When an interstitially incorporated O2 molecule in amorphous gallium-zinc oxide (Ga:Zn molar ratio of 1:1) (E_F = E_CBM, with respect to O2(g)) is calculated with HSE06 (relaxed in HSE06) (remark: a learned potential made the glass; not checked against measurements, and a related check on crystals missed; without dispersion), the σ(E_f) across void-adjacent sites for q = 0 is 0.27 eV, the σ(E_f) across void-adjacent sites for q = -1 is 0.43 eV and the σ(E_f) across void-adjacent sites for q = -2 is 0.31 eV.